Simulation summary

Formula; Symmetry; System; Functional; Strain energy Es [meV/atom]; Average in-plane normal stress (+ tensile, − compressive) [GPa]
hexagonal NiAl7; P-6m2, hexagonal; +2.25% biaxial strain in the (0001) plane; EAM (force field); 6.297; 2.688